Computed values

Crystal; Symmetry; Case; Functional; (S²σ/τ)_max at room temperature subject to abs(S) ≥ 100 μV/K [×10¹⁰ W/(m K² s)]
Cu2Al2SeS3; C2; p-type conduction; HSE06 with spin–orbit coupling; 11